Simulation summary

Within ωB97M-V//ωB97X-D3(BJ), the insertion reaction SiH(CH$_3$)$_3$ + SiCl$_2$ → CH$_3$Si(CH$_3$)$_2$SiHCl$_2$ in the gas phase is found to have a κ$_{Eckart}$ (highest TS, 100 °C) of 1.1, a κ$_{Eckart}$ (highest TS, 200 °C) of 1.1, a κ$_{Eckart}$ (highest TS, 300 °C) of 1 and a κ$_{Eckart}$ (highest TS, 400 °C) of 1.

Within ωB97M-V//ωB97X-D3(BJ), the gas-phase oxidative addition Rh(C2H4)2(acac) + CH3OH → RhH(C2H4)2(CH3O)(acac) (acac: acetylacetonate) is found to have a κ$_{Eckart}$ (highest TS, 100 °C) of 2.7, a κ$_{Eckart}$ (highest TS, 200 °C) of 1.8, a κ$_{Eckart}$ (highest TS, 300 °C) of 1.5 and a κ$_{Eckart}$ (highest TS, 400 °C) of 1.3.

Within ωB97M-V//ωB97X-D3(BJ), the gas-phase protolysis MoH2(EtCp)2 + HCl → MoH(EtCp)2Cl + H2 is found to have a κ$_{Eckart}$ (highest TS, 100 °C) of 1.3, a κ$_{Eckart}$ (highest TS, 200 °C) of 1.2, a κ$_{Eckart}$ (highest TS, 300 °C) of 1.1 and a κ$_{Eckart}$ (highest TS, 400 °C) of 1.1.

the gas-phase reaction MoO2(acac)2 + SiH(NH2)3 → MoH(O)2(acac) + Si(NH2)3(OC(CH3)(CHC(O)(CH3))) (second reactant: a molecular model of a hydride on nitride; surface modeled: silicon nitride; acac: acetylacetonate) was studied in ωB97M-V//ωB97X-D3(BJ) (ωB97X-V for some structures), where its κ$_{Eckart}$ (highest TS, 100 °C) equals 1, its κ$_{Eckart}$ (highest TS, 200 °C) equals 1, its κ$_{Eckart}$ (highest TS, 300 °C) equals 1 and its κ$_{Eckart}$ (highest TS, 400 °C) equals 1.

Within ωB97M-V//ωB97X-D3(BJ), the gas-phase protolysis Ru(EtCp)(dmpd) + HCOOH → Ru(HCOO)(dmpd) + EtCpH (EtCpH: 1-ethylcyclopentadiene, dmpd: 2,4-dimethylpentadienyl) is found to have a κ$_{Eckart}$ (highest TS, 100 °C) of 1, a κ$_{Eckart}$ (highest TS, 200 °C) of 1, a κ$_{Eckart}$ (highest TS, 300 °C) of 1 and a κ$_{Eckart}$ (highest TS, 400 °C) of 1.

the gas-phase ligand-exchange reaction RuOF$_4$ + AlH(CH$_3$)$_2$ → RuH(O)F$_3$ + Al(CH$_3$)$_2$F was studied in ωB97M-V//ωB97X-D3(BJ), where its κ$_{Eckart}$ (highest TS, 100 °C) equals 1, its κ$_{Eckart}$ (highest TS, 200 °C) equals 1, its κ$_{Eckart}$ (highest TS, 300 °C) equals 1 and its κ$_{Eckart}$ (highest TS, 400 °C) equals 1.

the oxidative addition reaction MoBr$_4$ + H$_2$O → MoH(OH)Br$_4$ in the gas phase was studied in ωB97M-V//ωB97X-D3(BJ), where its Eckart tunneling coefficient of the highest-lying TS along the singlet reaction path at 100 °C equals 3, its Eckart tunneling coefficient of the highest-lying TS along the singlet reaction path at 200 °C equals 1.9, its Eckart tunneling coefficient of the highest-lying TS along the singlet reaction path at 300 °C equals 1.5 and its Eckart tunneling coefficient of the highest-lying TS along the singlet reaction path at 400 °C equals 1.3.

Within ωB97M-V//ωB97X-D3(BJ), the protolytic elimination of HCl from PtClI(CO)$_2$ + HI to form PtI$_2$(CO)$_2$ in the gas phase is found to have a κ$_{Eckart}$ (highest TS, 100 °C) of 1.4, a κ$_{Eckart}$ (highest TS, 200 °C) of 1.2, a κ$_{Eckart}$ (highest TS, 300 °C) of 1.1 and a κ$_{Eckart}$ (highest TS, 400 °C) of 1.1.

Within ωB97M-V//ωB97X-D3(BJ), the gas-phase protolysis Ni(CH2CHCH2)Cp + H2O2 → Ni(OOH)Cp + CH3CHCH2 is found to have a κ(Eckart, 100 °C) at the highest triplet-path TS of 2.9, a κ(Eckart, 200 °C) at the highest triplet-path TS of 1.9, a κ(Eckart, 300 °C) at the highest triplet-path TS of 1.5 and a κ(Eckart, 400 °C) at the highest triplet-path TS of 1.4.

Within ωB97M-V//ωB97X-D3(BJ), the protolysis of Ta(C5H5)(CO)4 with HCOOH in the gas phase, yielding Ta(HCOO)(CO)$_4$ + CpH is found to have a κ$_{Eckart}$ (highest TS, 100 °C) of 4.7, a κ$_{Eckart}$ (highest TS, 200 °C) of 2.4, a κ$_{Eckart}$ (highest TS, 300 °C) of 1.8 and a κ$_{Eckart}$ (highest TS, 400 °C) of 1.5.

Within ωB97M-V//ωB97X-D3(BJ), the gas-phase ligand exchange Mo(CH2CHCH2)Cp(CO)2 + SiH3N(CH3)2 → Mo(N(CH3)2)Cp(CO)2 + SiH3CH2CHCH2 is found to have a κ$_{Eckart}$ (highest TS, 100 °C) of 1, a κ$_{Eckart}$ (highest TS, 200 °C) of 1, a κ$_{Eckart}$ (highest TS, 300 °C) of 1 and a κ$_{Eckart}$ (highest TS, 400 °C) of 1.

Within ωB97M-V//ωB97X-D3(BJ), the gas-phase reaction Hf(CH3O)(MeCp)2(CH3) + cyclo[OSiH2OSiH2] → Hf(OSiH2OSiH2(cyclo[C(CH3)CHCHCHCH]))(CH3O)(MeCp)(CH3) (second reactant: a molecular model of a siloxane ring of two Si; surface modeled: silica) is found to have a κ$_{Eckart}$ (highest TS, 100 °C) of 1, a κ$_{Eckart}$ (highest TS, 200 °C) of 1, a κ$_{Eckart}$ (highest TS, 300 °C) of 1 and a κ$_{Eckart}$ (highest TS, 400 °C) of 1.